Computed values

Mo native oxide (a-MoO3 model, OH density 4.1 nm⁻²) versus a-HfO2 (OH density 6.7 nm⁻²), initial uptake of tetrakis(dimethylamido)hafnium after the inhibitor trimethoxy(propyl)silane (100 Pa; a full layer wherever it stays), p_precursor = 10 Pa / transition-state theory on HSE06-D3(BJ)//r2SCAN+rVV10 (no better than guessing on published processes) (remark: r2SCAN+rVV10 missed its lab check on sticking probabilities; first steps on ideal surfaces, not a film's selectivity; one patch of a glass that a learned potential made; the limits are for a further step that takes 1 s or no time; this approach missed its lab check on selectivity; uptake on oxidised Mo is rough) / lower limit of log10 of the uptake rate on oxidised Mo over that on HfO2 (150 °C) 16.9 / upper limit of log10 of the uptake rate on oxidised Mo over that on HfO2 (150 °C) 28.9